Simulation summary

Q: What does r²SCAN give for Th7Ru3 (P63mc)?
A: The ⟨V_Bader⟩(Th) is 27.7 Å3 and the ⟨V_Bader⟩(Ru) is 25.6 Å3.

Q: What does HSE give for Cs2CaMnCl6 (Fm-3m, cubic)?
A: The theoretical bandgap energy is 5.8 eV.

Task: estimate the r²SCAN+rVV10 result for K2TlTeS (P21/m, monoclinic).
Answer: barycentre of the filled part of the Te 5s band referenced to the Fermi energy -11.04 eV, Te 5p orbital occupancy per atom 4.5, barycentre of the filled part of the Te 5p band referenced to the Fermi energy -2.30 eV, S 3p orbital occupancy per atom 5.1 and barycentre of the filled part of the S 3p band referenced to the Fermi energy -2.02 eV

Task: estimate the r²SCAN result for Ta2InC (P63/mmc).
Answer: worst-axis ρ_0λ 26.4 ×10⁻¹⁶ Ω m²

Task: estimate the r²SCAN result for Ba3CaTi2O8 (P-3m1, trigonal).
Answer: band-gap shift per unit pressure 36.1 meV/GPa, theoretical dE_g/d ln V -2.80 eV and bulk modulus B 77.5 GPa

Task: estimate the r²SCAN shifted to the HSE06 gap+SOC result for CsTlCu2I4 (I222).
Answer: direct absorption edge (α = 1 μm⁻¹) 3.41 eV, theoretical offset of the absorption onset above the band gap 0.15 eV, direct absorption edge (α = 10 μm⁻¹) 3.71 eV, direct contribution to the absorption coefficient at 589 nm 0.00 per μm and theoretical maximum power conversion efficiency of a 0.5 μm thick solar cell from direct absorption 1.7 %

Q: What does r²SCAN+rVV10 give for C26H29HgNO3 (P1)?
A: The splitting of the top two valence bands is 0.25 eV.

Q: What does r²SCAN give for Pd2PtAg5 (Pbam, orthorhombic)?
A: The ⟨V_Bader⟩(Pd) is 16.6 Å3, the ⟨V_Bader⟩(Pt) is 18.7 Å3 and the ⟨V_Bader⟩(Ag) is 15.7 Å3.

Q: What does r²SCAN+rVV10 give for Y6Te2S (C2/m, monoclinic)?
A: The bulk modulus is 64 GPa.

Task: estimate the r²SCAN result for Ca2Ga2Sn2O9 (Pbcn, orthorhombic).
Answer: ⟨V_Bader⟩(Ca) 11.7 Å3, ⟨V_Bader⟩(Ga) 8.6 Å3, ⟨V_Bader⟩(Sn) 10.3 Å3 and ⟨V_Bader⟩(O) 14.3 Å3

Task: estimate the r²SCAN result for La2Pd4GaSn3 (P-4m2, tetragonal).
Answer: electric field gradient (EFG) V_zz at lanthanum nuclei 3.08 ×10²¹ V/m², EFG asymmetry parameter η at the La site 0.20, La quadrupolar coupling constant C_Q (absolute value) 15.3 MHz, highest-frequency La NQR line 3.27 MHz, electric field gradient (EFG) V_zz at gallium nuclei -3.76 ×10²¹ V/m² and EFG asymmetry parameter η at the Ga site 0.00

Q: What does r²SCAN give for TiNi6Pd (P4/mmm)?
A: The Ti 3d partial density of states at the Fermi level per eV per Ti atom is 0.36, the Ni 3d partial density of states at the Fermi level per eV per Ni atom is 1.15 and the Pd 4d partial density of states at the Fermi level per eV per Pd atom is 0.72.

Task: estimate the r²SCAN result for CeIr3B2 (P6/mmm, hexagonal).
Answer: magnetic moment 0.1 μ_B/atom

Q: What does r²SCAN give for ScMn3Ge2 (P63/mmc)?
A: The Sc 3d partial density of states at the Fermi level per eV per Sc atom is 0.70, the Mn 3d partial density of states at the Fermi level per eV per Mn atom is 0.66, the Ge 4s partial density of states at the Fermi level per eV per Ge atom is 0.010 and the Ge 4p partial density of states at the Fermi level per eV per Ge atom is 0.18.

Task: estimate the HSE result for K7CaGd2B15O30 (R32).
Answer: theoretical bandgap energy 6.0 eV

Q: What does r²SCAN give for Sr2Pt7GaP3 (I-4m2, tetragonal)?
A: The unscreened free-carrier plasma energy ħω_p is 2.33 eV, the lowest unscreened intraband plasma energy over electric-field directions is 0.61 eV, the lowest plasmon excitation energy is 14.69 eV, the localised surface plasmon Q factor (−ε_1/ε_2) for 633 nm light is 0.13, the solar absorptance α_s (opaque) is 45 % and the visible light transmittance of a 10 nm film is 28 %.

Q: What does r²SCAN+rVV10 give for C10H10F2S2 (P-1)?
A: The average electron effective mass is 5.60 m_0.

Q: What does r²SCAN give for Co3SnB (Pm-3m, cubic)?
A: The bulk modulus is 188 GPa.

Q: What does r²SCAN give for Ta3MnAl2C (Fd-3m, cubic) (remark: metallic, and in good metals electrons carry most of the heat)?
A: The bulk-to-shear modulus ratio is 1.29, the longitudinal sound velocity v_L is 6.06 km s⁻¹, the transverse wave speed c_T is 3.74 km s⁻¹, the average speed of sound is 4.13 km s⁻¹, the T_Debye is 508 K and the minimum lattice thermal conductivity κ_min is 1.3 W m-1 K-1.

Task: estimate the r²SCAN result for Sr2MgAu3Sn4 (P-4m2).
Answer: CIE 1976 lightness 75, a* value 1, CIE 1976 b* coordinate 0.00 and chroma (C*_ab) 1

Task: estimate the r²SCAN+U result for Bi2FeGaO6 (P1, triclinic).
Answer: bulk modulus 82 GPa

Task: estimate the r²SCAN+U result for MgMnO(PO4) (Cc, monoclinic).
Answer: convex hull distance ΔE_hull 46 meV atom⁻¹ and crystal density 3.62 g cm⁻³

Q: What does r²SCAN give for Pd3Cu2Zn (P-3m1, trigonal)?
A: The bulk modulus is 170 GPa.

Task: estimate the r²SCAN+rVV10 result for PaOICl (R3m, rhombohedral).
Answer: magnetization 0.12 T and electron spin polarisation at ε_F 100 %